DFT results

When tetragonal TiMo7 (space group No. 123) (-3% biaxial strain in the (001) plane) is calculated with r²SCAN+rVV10, the volume is 14.9 Å³ per atom. When Cs2NaAsBr6 (space group Fm-3m) is calculated with HSE06 hybrid DFT, the volume is 35.0 Å³ per atom. When orthorhombic Ge4SeTe3 (space group No. 65) is calculated with DFT (PBEsol), the volume is 24.6 Å³ per atom. We ran DFT-LDA on rhombohedral KSc2BiO6 (space group No. 146) (at 8 GPa) and found that its volume is 12.2 Å³ per atom. We ran r²SCAN+D3(BJ) on 4H-SnS2 (space group P63mc) and found that its volume is 23.0 Å³ per atom. We ran r²SCAN0 on orthorhombic Mg2CdZnTe4 (space group No. 25) and found that its volume is 32.4 Å³ per atom. We ran PET-OMAD-S (machine-learned potential) on rhombohedral ZnSnTe2 (space group No. 166) and found that its volume is 26.4 Å³ per atom. We ran mBEEF on BaSrCa4P4 (space group C2/m) and found that its volume is 30.3 Å³ per atom.